{"compound": "ordered W0.75Mo0.25SSe0.5Te0.5", "space_group": "P3m1", "system": "neutral molybdenum antisite on the selenium site (Mo(Se)) (site 2 of 2), 36-atom supercell", "method": "PBEsol+DMFT", "largest long-lived d-shell local moment in the paramagnetic state [μB]": 1.526, "maximum instantaneous local moment of a d shell [μB]": 2.220}
{"compound": "In2AlPSb2", "space_group": "P3m1", "method": "HISS", "computed width of the largest electronic gap close to EF [eV]": 0.317, "computed energy gap between occupied and unoccupied states [eV]": 0.317}
{"compound": "FePt4Ni3(100) surface", "space_group": "I4/mmm", "system": "thickness t = 7.6 Å", "method": "DFT (r2SCAN)", "computed E_gap [eV]": 0.00}
{"compound": "PH4Br", "space_group": "P4/nmm", "system": "neutral H interstitial, 48-atom cell", "method": "r2SCAN+rVV10", "net spin magnetic moment per cell [μB]": 1}
{"compound": "Hf2CuZn6", "space_group": "P-3m1", "system": "neutral zinc antisite on the hafnium site (Zn(Hf)), pure-element reservoirs, 27-atom supercell", "method": "r2SCAN+SOC", "remark": "doubtful: it includes the strain energy of another functional's geometry", "formation enthalpy [eV]": 1.37}
{"compound": "InAl5As6", "space_group": "C2", "method": "DFT (r2SCAN)", "min. internuclear distance [Å]": 2.453}
{"compound": "zinc-blende MgSe", "system": "calcium replacing magnesium (Ca(Mg)), 1 of 27 replaced", "method": "MS-B86bl", "remark": "doubtful: it includes the strain energy of another functional's geometry", "substitution energy [eV]": -0.74}
{"compound": "MoPd6Al", "space_group": "P4/mmm", "system": "tungsten replacing molybdenum (W(Mo)), 1 of 4 replaced", "method": "DFT (r2SCAN)", "substitution energy [eV]": 0.03}
{"compound": "Mn2Cr3FeO8", "space_group": "R-3m", "system": "neutral iron antisite on the chromium site (Fe(Cr)), 28-atom supercell", "method": "DFT (r2SCAN)", "net spin magnetic moment per cell [μB]": 10, "maximum site-projected spin moment [μB]": 4.040}
{"compound": "VPd12", "space_group": "Im-3", "method": "hybrid DFT (HSE06)", "ΔEf [eV/atom]": -0.09}
{"compound": "AgCu6In", "space_group": "P-6m2", "system": "neutral H interstitial, 24-atom cell, from the pure elements", "method": "DFT (r2SCAN)", "formation enthalpy [eV]": 0.37}
{"compound": "Y2IrNi", "space_group": "Fm-3m", "method": "BLYP", "electronic density of states near the Fermi level (within about 0.2 eV) [states/eV per atom]": 0.565, "mean carrier speed at the Fermi energy [10⁵ m/s]": 5.799}
{"compound": "Y6ZnGeN8", "space_group": "P-42m", "system": "neutral native germanium interstitial (Ge(i)), pure-element reservoirs, 32-atom supercell", "method": "hybrid DFT (HSE06)", "remark": "doubtful: it includes the strain energy of another functional's geometry", "formation enthalpy [eV]": -0.05}
{"compound": "anti-ThCr2Si2-type La2BiO2", "system": "sulfur replacing oxygen (S(O)), 1 of 10 replaced", "method": "DFT (r2SCAN)", "remark": "doubtful", "substitution energy [eV]": 4.11}
{"compound": "ordered In2.5Al0.5N2As", "space_group": "P3m1", "method": "WC", "electronic density of states near the Fermi level (within about 0.4 eV) [states/eV per atom]": 0.162}
{"compound": "Au4ZnGe", "space_group": "Fddd", "system": "(010) surface, 4.5 Å film", "method": "HSEsol", "remark": "doubtful: it includes the strain energy of another functional's geometry", "surface energy per unit area [J/m^2]": 0.99}
{"compound": "Cd3HgZn3S7", "space_group": "R3m", "system": "neutral missing sulfur atom (V(S)) (site 3 of 7), pure-element reservoirs, 42-atom supercell", "method": "r2SCAN+D3(BJ)-ATM", "remark": "doubtful: it includes the strain energy of another functional's geometry", "formation enthalpy [eV]": 2.15}
{"compound": "KLiZnTe2", "space_group": "I-4m2", "method": "DFT-PBEsol", "ΔEf [eV/atom]": -0.83}
{"compound": "MgLa3Y2(110) surface", "space_group": "P4/mmm", "system": "thickness t = 10.3 Å", "method": "DFT (r2SCAN)", "remark": "doubtful: it includes the strain energy of another functional's geometry", "surface energy per unit area [J/m^2]": 0.85}
{"compound": "FeSi2", "space_group": "Cmce", "system": "Cd substituting for Si (site 2 of 2), 6.25% Cd", "method": "hybrid DFT (HSE06)", "remark": "doubtful", "computed width of the largest electronic gap close to EF [eV]": 0.648, "computed energy gap between occupied and unoccupied states [eV]": 0.648, "net spin magnetic moment per cell [μB]": 2, "maximum site-projected spin moment [μB]": 1.909, "observed": "undoped FeSi2 (orthorhombic β, Cmce): band gap 0.85 eV (298 K, direct)"}
{"compound": "CuZnBi", "space_group": "F-43m", "method": "DFT (r2SCAN)", "lattice parameter a [Å]": 6.226}
{"compound": "Ga2SnI6", "space_group": "R3", "system": "lead replacing tin (Pb(Sn)), 1 of 4 replaced", "method": "r2SCAN+rVV10", "computed width of the largest electronic gap close to EF [eV]": 2.230, "computed energy gap between occupied and unoccupied states [eV]": 2.230}
{"compound": "Sr2AuSb(110) surface", "space_group": "Fm-3m", "system": "thickness t = 11.0 Å", "method": "DFT (r2SCAN)", "IP [eV]": 3.26}
{"compound": "Ti4CO5", "space_group": "C2/m", "system": "(100) surface, 18.3 Å film", "method": "OFR2", "work function Φ [eV]": 3.19}